Computed values

Mg2ZnO3 (space group Immm); LDA; average ε∞: 3.751; n_avg (long-wavelength limit, mean over directions): 1.937
NaGaO2 (space group R-3m), +3% biaxial strain in the (0001) plane; HSE06 (remark: without LO-TO splitting); maximum zone-center phonon frequency (no LO-TO splitting): 556 cm⁻¹
Be2SnPbPAs3 (space group P1); MACE-MPA-0 (machine-learned potential); mean atomic volume: 22.4 Å^3/atom
Pb2Sn2Se2TeS (space group Cm); vdW-DF2; bulk modulus K: 25 GPa
Bi3O4Cl (space group P4/mmm); LDA; lowest zone-center optical phonon frequency (negative if imaginary): 55.67 cm⁻¹; average ε∞: 6.484; n_avg (long-wavelength limit, mean over directions): 2.546
Sc2CuAuC (space group P4/mmm), under 4 GPa pressure; PET-OMat-S (machine-learned potential) (remark: without LO-TO splitting); maximum zone-center phonon frequency (no LO-TO splitting): 717 cm⁻¹
Ga3PAsSb (space group P3m1); PET-MAD-S 1.6 (machine-learned potential); mean atomic volume: 23.9 Å^3/atom
Ba4AsBiO (space group I4mm); r²SCAN+D3(BJ)-ATM; E_f: -1.77 eV/atom
NaLiTiF6 (space group P312); DD-r²SCANH; theoretical minimum direct band gap: 10.45 eV
SrPtSO6 (space group P312); PBEsol; mean atomic volume: 12.3 Å^3/atom
MgLaCuP2 (space group P3m1); r²SCAN+SOC; reciprocal of the direction-averaged inverse hole effective mass: 0.418 m0
ordered Zr0.5Ti0.5Te2 (space group C2/m), +1.2% [100] uniaxial strain; rVV10; mean atomic volume: 29.9 Å^3/atom